Calculated properties

Formula & Symmetry & Case & Functional & Remark & Result \\
\hline
Mg2Sc3Ag & #123 & neutral H in an interstitial position, 24-atom host supercell & PBEsol & - & electronic density of states near the Fermi level (within about 0.4 eV) 1.013 states/eV per atom \\
Y5ScAl4 & #123 & neutral Sc vacancy, 40-atom host supercell & vdW-DF2 & - & electronic density of states near the Fermi level (within about 0.4 eV) 0.785 states/eV per atom \\
LaRuSi2 & P21/m & - & rev-vdW-DF2 & - & electronic density of states near the Fermi level (within about 0.4 eV) 0.417 states/eV per atom \\
Ba2CoAgN & #123 & Fe-for-Co substitution, 1 out of 6 & r2SCAN & doubtful & electronic density of states near the Fermi level (within about 0.4 eV) 0.458 states/eV per atom; spin polarisation near the Fermi level 2.18 %; net spin magnetic moment per cell 1.253 μ_B; maximum site-projected spin moment 2.436 μ_B \\
SrAuIn2Ge & #107 & Y-for-Sr substitution, 1 out of 5 & PBEsol & - & electronic density of states near the Fermi level (within about 0.4 eV) 0.332 states/eV per atom \\
Ba4PdCuZn2 & #187 & - & r2SCAN & - & electronic density of states near the Fermi level (within about 0.4 eV) 0.853 states/eV per atom \\
NbCrGaC & #186 & Se-for-C substitution, 1 out of 8 & LDA & - & electronic density of states near the Fermi level (within about 0.4 eV) 0.714 states/eV per atom \\
MgY3Pd4 & P4/mmm & neutral B interstitial, 32-atom cell & r2SCAN & - & electronic density of states near the Fermi level (within about 0.4 eV) 0.487 states/eV per atom \\